{"compound": "amorphous SiO2 with 4.1 OH per nm²", "system": "C atom (in a molecule with no bond to the surface; bonded to 2 H, C and S) of intact adsorbed HexSH, coverage 0.69 per nm²", "method": "r2SCAN+rVV10", "remark": "one small patch, and a learned potential made the glass; the surface is metastable, as it has a lower form", "bond length C-H [Å]": 1.09, "bond length C-C [Å]": 1.52, "bond length C-S [Å]": 1.83, "height above the adsorbate-free surface's top heavy atom [Å]": 0.0}